Crystal; Case; Functional; Remark; Result
Ti substituting for Ni at the Σ11 (113)[1-10] symmetric tilt grain boundary in fluorite NiSi2; substituting on the most open Ni site, one solute atom per 0.72 nm²; r2SCAN; not checked against measurements; segregation energy from its most stable form, off the lattice sites beside an empty Ni site, in bulk NiSi2 (negative if bound) -0.41 eV
Ti substituting for Ni at the coincidence interface of Si-terminated NiSi2(111) with O-terminated α-quartz SiO2(0001); 1 solute per 0.88 nm², 7:4 surface unit cell match, twist angle 19.1°, SiO2 strain 2.4% and 2.4%; PBEsol; "not checked against measurements; an idealized interface, with no sites tried inside the SiO2; the partner has distorted; the two sides sheared, so it depends on the coverage"; segregation energy from its most stable form, off the lattice sites beside an empty Ni site, in bulk NiSi2 (negative if bound) (most stable site) -1.60 eV